Calculated properties

lead zirconium titanium oxide (Pb2ZrTiO6) [R3m], Cr substituting for Pb (CrPb), on the 3a site with 9 O neighbours at a mean 2.77 Å by r2SCAN with HSE06 band edges (remark: a lower state may be missing; less sure for a partly filled d or f shell; the host's gap is unsure; this method missed its lab check) -> charge-state transition level (+3/+4) referenced to the VBM 0.45 eV, charge-state transition level (+3/+4) under the CBM 3.43 eV, charge-state transition level (+1/+3) referenced to the VBM 1.40 eV, charge-state transition level (+1/+3) under the CBM 2.48 eV, charge-state transition level (0/+1) referenced to the VBM 2.15 eV, charge-state transition level (0/+1) under the CBM 1.72 eV
OH-terminated amorphous SiO2 (4.1 OH nm⁻²), band of the rock of CH3 bonded to N (the lower in wavenumber of 2 such; one mode per cell) at the reacting site after the step (O)2Hf(NEtMe)2* + H2O → (O)2Hf(NEtMe)(OH)* + HNEtMe (earlier: Hf(NEtMe)4 binds at O-H and loses NEtMe as HNEtMe, then the grafted group loses NEtMe as HNEtMe to another O-H), 1.5 nm² cell by PBEsol (remark: not checked against measurements; one small patch, and a learned potential made the glass; the product may have lower forms) -> IR band intensity per simulation cell (electric field along the surface normal) 1.9 km/mol
amorphous 1:3:2 indium-gallium-zinc oxide, O atom (bonded to 2 Ga and 1 Zn; 3.35 Å from the defect) at an O vacancy holding one H (charge +1; as H on metal; the missing O was bonded to 2 In and 1 Ga; nearest metals In at 1.9 Å, In at 2.1 Å, Ga at 2.8 Å, Zn at 3.3 Å and Ga at 3.4 Å) by r2SCAN (remark: such values missed their lab check; a learned potential made the glass) -> ¹⁷O quadrupole coupling constant (C_Q) 5.19 MHz, ηQ 0.38
Sn-for-Ga substitution near the interface of a-SiO2 capping a-InGaZnO4 (model 2), 6.3 Å into the amorphous InGaZnO4 from interface 1, at a site bonded to 4 O by r2SCAN (remark: one site in one model; shallow levels aren't counted) -> q for E_VBM ≤ EF ≤ E_CBM in a-InGaZnO4 1 e
MgO [Fm-3m], Tc on Mg's site, charge +2, spin 3/2, about Oh symmetry, nucleus: O with 1 Tc at 2.02 Å and 5 Mg at 2.15 to 2.24 Å, 2.02 Å from the atom with the most spin, mean of 6 alike by DD-PBE0 on HSE06 geometries -> ¹⁷O Fermi contact term -1.89 MHz, anisotropic ¹⁷O hyperfine coupling constant b (A∥ = a + 2b) 3.04 MHz, oxygen-17 quadrupole coupling constant (QCC) -3.05 MHz, Voronoi spin population of the atom 0.092 electrons
cleavage of cyclo[C(CH3)(SiCl)CHCHCHCH]* to cyclo[C(CH3)(Si)CHCHCHCH]* + Cl* on HfSi(210), Si termination, with axis lengths b < c < a by rev-vdW-DF2 -> breaking Si-Cl bond distance at the TS 2.69 Å, magnitude of the imaginary vibrational wavenumber at the saddle point, slab kept rigid 79 cm^-1, net QTAIM charge on the adsorbate in the transition state -0.74 e, ZPE correction to the forward barrier -0.01 eV
gaseous BH(NEt2), name: (diethylamido)hydridoboron by binary-encounter-Bethe (BEB) theory on Hartree-Fock orbitals with an ωB97M-V threshold (remark: this method missed its lab check) -> peak total electron-impact ionisation cross-section 14.9 Å²
amorphous indium-zinc oxide (1:3 In:Zn), Zn atom (bonded to 3 O and 1 H; to 3 O without the defect; 1.66 Å from the defect) at an O vacancy with one H 3.0 Å away (charge -1; as H on metal; the missing O was bonded to 1 In and 3 Zn; the metals nearest to the vacant site are Zn at 1.4 Å, Zn at 1.5 Å, In at 2.1 Å, Zn at 2.5 Å and Zn at 3.2 Å) by HSE06 on r2SCAN geometries (remark: such values missed their lab check; a learned potential made the glass; it may ionize in a larger cell; metals trap two of the electrons, and in HSE06 such forms are almost never as stable as charge +1) -> electric quadrupole interaction constant C_Q(⁶⁷Zn) 45.5 MHz
amorphous gallium-zinc oxide (2:1 Ga:Zn), Ga atom (bonded to 4 O; 3.21 Å from the defect) at an O vacancy with one H 3.0 Å away (charge -1; as H on metal; the missing O was bonded to 2 Ga and 2 Zn; the metals nearest to the vacant site are Ga at 1.1 Å, Ga at 1.7 Å, Zn at 2.5 Å, Ga at 3.2 Å and Zn at 3.4 Å) by r2SCAN (remark: such values missed their lab check; a learned potential made the glass; metals trap two of the electrons; includes a lasting rearrangement of the glass) -> C_Q(⁷¹Ga) 14.3 MHz, ηQ 0.63
Si0.5Ge0.5(100) surface with OH bound to the Si atom and H to the Ge atom of each dimer, on alternating sides of the row, Cl atom (bonded to H and 3 F) of intact adsorbed ClF3, coverage 0.82 per nm² by r2SCAN ΔSCF on r2SCAN+rVV10 geometries (remark: not checked against measurements; one random arrangement of the alloy; at best metastable, as a reacted form is lower; less sure, as electrons probably drifted into a level that the hole pulls down) -> Cl 2p3/2 binding energy shift relative to Cl bonded to 3 F in gas-phase ClF3 -6.47 eV, Cl 2p3/2 BE shift due to final-state effects, referenced to Cl with 3 bonded F neighbors in ClF3 vapor -4.23 eV
amorphous indium-gallium oxide (2:1 In:Ga), In atom (bonded to 5 O; to 6 O without the defect; 2.78 Å from the defect) at interstitial H (charge +1; as a hydroxyl; nearest metals In at 2.5 Å, In at 2.6 Å, In at 2.8 Å, Ga at 2.9 Å and In at 3.0 Å) by r2SCAN (remark: such values missed their lab check, which had only other elements; a learned potential made the glass; includes a lasting rearrangement of the glass) -> C_Q (e²qQ/h) of ¹¹⁵In 234 MHz, ηQ 0.44
free-standing α-PbO2-type (Pbcn) GeO2(100) slab with 12 cation layers, indexed on a 4.3 × 5.3 × 4.8 Å cell, bare by r2SCAN+rVV10 (remark: not checked against measurements; the k-mesh can miss a band edge) -> mean electron affinity χ of the two faces, referenced to the bulk conduction band minimum 6.46 eV
a Si dangling bond (backed by two N and one O) near the interface of Si4O5N2 on Si(001), 1.9 Å into the amorphous Si4O5N2 from interface 1, total charge 0, reaction: Si-H + H2S → Si-SH + H2 by HISS (remark: one path at one site in one model; an end point may not be fully relaxed; not checked against measurements) -> ETS − EIS 2.52 eV
bare Au(111), ordered monolayer of the thiol C11H22S (R-SH → RS* + ½ H2, R = undec-10-enyl), 5.49 molecules per nm², 2 per cell by optB88-vdW on rev-vdW-DF2 geometries (remark: not checked against measurements; without the metal adatoms that real thiolates bind; without the herringbone reconstruction) -> average reaction energy per adsorbate (uncoated surface and gas as reference, negative = favourable) -1.56 eV
a bilayer of SnSSe (Se-Sn-S from the bottom) on PtSe2 sliding from AbC AcB to AbC BaC stacking, sites lettered from the bottom, anions in capitals, strained to a common lattice by LDA (remark: not checked against measurements; rough, as the gap is nearly or fully closed) -> change in the potential step ΔV = V(vacuum above) − V(vacuum below) -290.7 mV, 2D ferroelectric polarization (half the magnitude of the out-of-plane dipole change per area on switching) 1.287 pC/m, sliding barrier out of AbC BaC stacking 20.83 meV per unit cell, sliding barrier per unit area out of AbC BaC stacking 1.770 meV/Å^2, sliding barrier out of AbC AcB stacking 19.50 meV per unit cell, maximum interlayer shear stress for sliding out of AbC BaC stacking 357 MPa
4H-SiC(0001) surface functionalized with one OH at each top-layer Si site, surface O atom (bonded to H and Si, and to Al of the adsorbate; donating an H bond to O; 0.1 Å above the adsorbate-free surface's top heavy atom) beside intact adsorbed AlMe3, coverage 1.02 per nm² by r2SCAN+rVV10 (remark: an idealized termination) -> oxygen–hydrogen bond length 1.00 Å, oxygen–silicon bond length 1.71 Å, oxygen–aluminum bond distance to the adsorbate 2.06 Å, H···O distance of the donated hydrogen bond 1.77 Å
W_Ga point defect close to the interface of amorphous HfO2 on amorphous InGaZnO4, 1.4 Å into the amorphous InGaZnO4 from interface 1 by r2SCAN (remark: one site in one model; shallow levels aren't counted; includes a wider rearrangement of the stack) -> q for E_VBM ≤ EF ≤ E_CBM in a-InGaZnO4 3 e
bare β-Mo2N-type tetragonal W2N(001), ordered monolayer of the carboxylic acid C7H6O2 (R-COOH → RCOO* + ½ H2, R = phenyl), 3.64 molecules per nm², 2 per cell by BEEF-vdW on rev-vdW-DF2 geometries (remark: this kind of calculation missed its lab check; such changes were mostly too negative; a carboxylate has bent over, and binds through its carbon too; a ring has leant over, and binds through its carbons) -> work function shift ΔΦ on coating -0.97 eV
monolayer WSe2 capped with amorphous HfO2, O atom (bonded to 3 Hf at 2.02 to 2.11 Å; 2.7 Å from the defect's centre; 4.5 Å into the amorphous HfO2 from the other interface) at interstitial H (charge +1; 6.7 Å into the amorphous HfO2 from the interface) in a stack by r2SCAN ΔSCF on HSE06+D3(BJ) geometries (remark: atoms' shifts narrowly missed their lab check; one small model of the interface; includes a wider rearrangement of the stack) -> O 1s binding energy shift relative to the average inside the defect-free amorphous HfO2 0.02 eV
amorphous 1:3:6 indium-gallium-zinc oxide, O atom (bonded to 1 In, 1 Ga and 2 Zn at 1.85 to 2.21 Å), defect-free, quenched sample 8 by LAK on r2SCAN geometries (remark: such values missed their lab check; a learned potential made the glass) -> ¹⁷O quadrupole coupling constant (C_Q) 2.40 MHz
isolated Ir(ads) on biaxially strained Ti(0001) (ε = −3%, compressive) by transition-state theory on PBEsol (remark: not checked against measurements; a lower site may have been missed; probably depends on the cell's size; the program warned about an electronic state; the clean slab's structure differs between functionals) -> hopping rate per path in the easiest direction at 25 °C 4e+06 s⁻¹, hopping rate per path in the easiest direction at 100 °C 5.6e+07 s⁻¹, hopping rate per path in the easiest direction at 250 °C 1.1e+09 s⁻¹, hopping rate per path in the easiest direction at 400 °C 6e+09 s⁻¹
wurtzite GaN with 8.33% Li and 16.7% Hf on the cation sublattice, stress-free, one quasi-random Ga36Hf8Li4N48 cell, lowest unconstrained path found for polarization reversal in 48 formula units by HSE06 on r2SCAN+rVV10 geometries -> computed VBM–CBM gap (at the transition state) 2.41 eV
Zn-site-doped ZnSe (F-43m) with 3.4×10²⁰ Ga atoms per cm³ (1.56% of that sublattice), periodic array of neutral dopants, at the undoped r2SCAN lattice, no spin-orbit coupling by TASK on r2SCAN geometries (remark: not checked against measurements; its carriers are neither clearly free nor bound) -> magnetic moment per dopant atom 0.93 μB, site-projected magnetic moment of Ga 0.32 μB, magnetic moment on the atoms neighboring Ga 0.24 μB
cuprite (Cu2O), interstitial H (H_i), net spin 0 μB at charge +1 and 1 μB at charge 0, in a metastable form at charge +1 by HSE06 (remark: such energies were too low in their lab check) -> vertical luminescence energy for conduction-band electron capture, initial defect charge +1 1.55 eV, vertical excitation energy from the defect level to the CBM, initial charge state 0 1.80 eV, vertical optical emission energy, defect to valence band, charge 0 before capture 0.23 eV, vertical optical ionization energy, hole to the valence band, initial charge state +1 0.48 eV
OH-terminated amorphous InGaZnO4 (6.9 OH nm⁻²), band of the bend of OH bonded to Ga and In (the 2nd highest in wavenumber of 4 such; one mode per cell) at the reacting site before the step O-SiH2(NEt2)* + H2O → O-SiH2(OH)* + HNEt2 (earlier: SiH2(NEt2)2 binds at O-H and loses NEt2 as HNEt2), 1.2 nm² cell by rev-vdW-DF2 (remark: not checked against measurements; one small patch, and a learned potential made the glass) -> IR band intensity per simulation cell (electric field along the surface normal) 8.1 km/mol
reaction MoCp2Cl2* → MoCp2Cl* + Cl* on Mo(110) precovered with 14.3 Zn per nm², 1.75 nm² cell by RPBE//rev-vdW-DF2 -> activation barrier relative to the adsorbed reactant 0.06 eV, ETS − E(gas-phase reactant) 0.04 eV
CoH(PF3)4* dissociation to CoH(PF3)3* and PF3* on the Si-terminated CoSi2(111) surface at a precoverage of 6.1 Co nm⁻², 1.49 nm² cell by RPBE//rev-vdW-DF2 (remark: the program warned about an electronic state; no saddle, as the path falls straight to the products; further bonds break past the saddle) -> apparent activation energy along the proposed path, relative to the reactant in the gas phase 1.19 eV
a free-standing (001) film of 6 cation layers cut from polar orthorhombic (Pca21) ZrO2, polar axis c, 1×2 cell, with 2 × (OH⁻ added on the positive face and H⁺ added on the negative face), doped with 1 Al for Zr and 1 F for O per 53 Å² cell, dopants in the outermost cation layer at the polarization's positive face by LDA on r2SCAN+rVV10 geometries (remark: not checked against measurements; sensitive to the arrangement of H) -> Δ[E_vac(+P face) − E_vac(−P face)] on doping -0.08 eV
amorphous 1:1:4 indium-gallium-zinc oxide, Zn atom (bonded to 4 O; 3.91 Å from the defect) at interstitial H (charge -1; as a hydroxyl; nearest metals Zn at 2.4 Å, Ga at 2.6 Å, Zn at 2.6 Å, Ga at 2.7 Å and Zn at 2.8 Å) by LAK on r2SCAN geometries (remark: such values missed their lab check; a learned potential made the glass; the structure isn't a minimum in HSE06; it may ionize in a larger cell; metals trap two of the electrons, and in HSE06 such forms are almost never as stable as charge +1; includes a lasting rearrangement of the glass) -> electric quadrupole interaction constant C_Q(⁶⁷Zn) 35.0 MHz
Al on In's site near the interface of amorphous Al2O3 on amorphous In3GaZn2O8, 0.1 Å into the amorphous Al2O3 from interface 1, at a site bonded to 5 O by r2SCAN (remark: one site in one model; involves a charge at which the stack's own anions bond to each other; the same calculation in HSE06 missed its lab check) -> defect effective U parameter centered on charge state +1 -0.07 eV
bare β-Ga2O3(010), surface Ga atom (bonded to 4 O; level with the adsorbate-free surface's top heavy atom; one of 2 alike) beside intact adsorbed acetic acid, coverage 0.73 per nm² by HSE06 ΔSCF on r2SCAN+rVV10 geometries (remark: its lab check passed, but had no case like this; the surface is metastable, as it has a lower form; at best metastable, as a reacted form is lower; a bond of the surface opens) -> Ga 2p3/2 core-level shift with respect to the substrate line 0.01 eV
the aqueous conversion of [Sn(C6H4O2)(OH)3(H2O)]⁻ (octahedral, singlet, ligand bound by 2 phenolic O) to [Sn(C6H4O2)(OH)3]⁻ (trigonal bipyramidal, singlet, ligand bound by 2 phenolic O), balanced by liquid water; ligand, in any protonation state: catecholate by LC-ωPBE-D3(BJ)/SMD//B3LYP-D4 with no outer waters (remark: not checked against measurements) -> ΔG⦵ at 25 °C 0.2 kJ mol⁻¹